DFT results

Calculations on monoclinic YNi3Ge2 (C2/m) with r²SCAN yield a number of 4d electrons per yttrium atom in filled states of 2.2, an yttrium 4d band centre (filled states only, Fermi level at zero) of -2.89 eV, a number of 3d electrons per nickel atom in filled states of 8.9, a nickel 3d band centre (filled states only, Fermi level at zero) of -2.09 eV, a number of 4s electrons per germanium atom in filled states of 1.4 and a germanium 4s band centre (filled states only, Fermi level at zero) of -9.43 eV.

With r²SCAN, we obtain for orthorhombic BiGa2SbO8 (Cmmm) a number of 2p electrons per oxygen atom in filled states of 5.0 and a centre of gravity of the occupied O 2p states with respect to the top of the valence band of -2.65 eV.